When GaMg3 (space group Pm-3m, No. 221) is calculated with r2SCAN meta-GGA, the calculated energy band gap is 0.00 eV.
We ran r2SCAN+rVV10 on KNa3Be2I8 (space group Pmc21) and found that its calculated energy band gap is 4.63 eV.
We ran HSE06 hybrid DFT on wurtzite MgTe (space group P63mc) and found that its calculated energy band gap is 3.38 eV. In experiments on it, the band gap is 3.49 eV (β, wurtzite, direct).
When PbTeO3 (space group P21/m) is calculated with G0W0 with spin-orbit coupling, the calculated energy band gap is 3.40 eV.
When rhombohedral perovskite CsGeCl3 (start: r²SCAN) is calculated with GW (G₀W₀@r2SCAN), the calculated energy band gap is 3.37 eV.
When NaLiF2 (space group R3m) is calculated with HSE06 hybrid DFT, the calculated energy band gap is 8.58 eV.
We ran r2SCAN+rVV10 on TaIn2Cl6 (space group I4/mmm, No. 139) and found that its calculated energy band gap is 0.23 eV.
We ran r2SCAN+rVV10 on NbO2(ClO2) (space group Cc) and found that its calculated energy band gap is 1.98 eV.